Simulation summary

r²SCAN with HSE06 band edges gives N incorporated on the O sublattice in X1-lanthanum monosilicate (site 4e at 0.29 0.07 0.37) an emission width at 300 K (electron capture at charge 0) of 0.70 eV.